Calculated properties

HSE predicts that tetragonal BaCaPa₂O₇ in I4̄m2, #119 has a calculated VBM–CBM gap of 5.05 eV. r²SCAN predicts that Y6RuPd5 in Cmmm has a V/N of 21.1 Å³/atom. r2SCAN+rVV10 gives monoclinic NaCuBr₄ in P2₁/c, #14 an electron effective mass m* (in-plane) of 1.4 m_e, a m_e* (DOS) of 1.1 m_e, an effective density of states for electrons at room temperature of 2.7e+19 cm^-3, a ΔE to next CB of 0.50 eV, an effective mass of a hole (m*_h) of 2.4 m_e and an in-plane hole effective mass of 4.4 m_e. r2SCAN+rVV10 gives C16H12ClFO2S in P-1 an energy separation between the two highest valence bands of 0.04 eV. r2SCAN+rVV10 gives tetragonal K₄AgCl₆ in P4/mnc, #128 a V/N of 26.5 Å³/atom. r2SCAN+U predicts that monoclinic Rb₂NaUBr₆ in P2₁/c, #14 has a V/N of 36.5 Å³/atom. r2SCAN+rVV10 predicts that Rb3LaSm2S6 in C2/m has an electron effective mass of 0.60 m_e. r²SCAN predicts that monoclinic Ca₄Au₅Si₂ in P2/m, #10 has a shear modulus of 21.7 GPa, a Young's modulus E of 58.4 GPa, a Poisson ratio (ν) of 0.34, a density of 8.13 g cm⁻³, a bulk modulus B of 57.2 GPa and a Ranganathan–Ostoja-Starzewski anisotropy index of 3.7. r²SCAN gives orthorhombic Sr₃Zn₃Si₂ in Cmcm, #63 an ε″ (interband, 0.5 eV) of 27, an ε″ (interband, 0.75 eV) of 21, an ε″ (interband, 1 eV) of 17, an ε″ (interband, 1.25 eV) of 20, an ε″ (interband, 1.5 eV) of 16 and an ε″ (interband, 2 eV) of 17. HSE predicts that monoclinic Ca₂GaSnN in P2₁/m, #11 has a calculated VBM–CBM gap of 0.00 eV. r2SCAN shifted to the HSE06 gap predicts that monoclinic K₃ScIn₂O₆ in C2/m, #12 has an index of refraction at 589 nm for light polarized perpendicular to the ab-plane of 1.84, a refractive index n along [010] at λ = 589 nm of 1.93 and a n (E ∥ a, λ = 589 nm) of 1.93. r2SCAN shifted to the HSE06 gap gives Lu(IO3)F2 in C2 a refractive index n (λ → ∞) of 1.90, an ε_inf of 3.61, a refractive index at a wavelength of 589 nm of 1.93, a long-wavelength Δn of 0.122, a birefringence value (Δn) at λ = 589 nm of 0.131 and a V_d of 38.